First-principles data

Task: estimate the SevenNet-l3i5 (machine-learned potential) result for S2SiO6 (space group P21/c, No. 14).
Answer: mean atomic volume 13.0 Å³/atom

Task: estimate the RPBE result for TiSiO4 (space group C2).
Answer: calculated direct band gap 3.929 eV

Task: estimate the LAK result for YSc2InN4 (space group P2/m, No. 10).
Answer: mean atomic volume 12.9 Å³/atom

Q: What does PET-MAD-S 1.6 (machine-learned potential) give for In2GaSb3 (space group I-4m2, No. 119)?
A: The lowest zone-center optical phonon frequency (negative if imaginary) is 45.98 cm-1.